DFT results

According to HSE, Ag2BaBSe4 (I-42m) (remark: doubtful: it includes the strain energy of another functional's geometry) has an E_form of -0.7 eV per atom.
According to r2SCAN+D3(BJ), Ta2MoWS3Se5 (Cm) has an E_form of -0.9 eV per atom.
At the GGA-PBEsol level, LaIr2GeP (P4/nmm) shows an E_form of -0.9 eV per atom.
At the r2SCAN+SOC level, Li2RbF3 (Immm) shows an E_form of -3.1 eV per atom.
At the PET-OMAD-S (machine-learned potential) level, Ca3BaGe2 (Pmc21) shows an E_form of -0.6 eV per atom.
According to DFT-LDA, hexagonal gallium(III) sulfide (remark: doubtful: it includes the strain energy of another functional's geometry) has an E_form of -0.7 eV per atom. Experiment gives Ga2S3 (Cc) a formation enthalpy of -516.3 kJ/mol, or -1.07 eV/atom (298 K).
At the rMS-RPBEl level, SnBi2PbO6 (R3) (remark: doubtful: it includes the strain energy of another functional's geometry) shows an E_form of -1.1 eV per atom.
At the PET-OMat-S (machine-learned potential) level, Mg3PdZn (C2/m) shows an E_form of -0.3 eV per atom.
At the r2SCAN+SOC level, LaAsP (P21/c) shows an E_form of -1.2 eV per atom.
At the PET-OMat-S (machine-learned potential) level, ZrNbFeCo3 (R3m) shows an E_form of -0.2 eV per atom.
At the PET-OMat-S (machine-learned potential) level, Y6CSe5 (C2/m) shows an E_form of -1.6 eV per atom.
According to r²SCAN, Cd2RbCsP2 (P-3m1) has an E_form of -0.5 eV per atom.
According to DFT-LDA, Ca2NiCuSn4 (Amm2) (remark: doubtful: it includes the strain energy of another functional's geometry) has an E_form of -0.4 eV per atom.
At the WC level, AgTeSe4 (P2/c) (remark: doubtful: it includes the strain energy of another functional's geometry) shows an E_form of 0.1 eV per atom.
According to GGA-PBEsol, SnLi2S3 (Cmc21) has an E_form of -0.9 eV per atom.
At the DFT-LDA level, Al6RhIrNb4 (P-3m1) (remark: doubtful: it includes the strain energy of another functional's geometry) shows an E_form of -0.6 eV per atom.